DFT (r2SCAN) run on SnSi7 (space group P-43m, #215), on the lattice of GeSi7 finished: G_VRH = 61.45 GPa, Hill Young's modulus E_H = 155.9 GPa, single-crystal elastic constant C11 = 173.6 GPa, single-crystal elastic constant C12 = 81.65 GPa, single-crystal elastic constant C44 = 74.64 GPa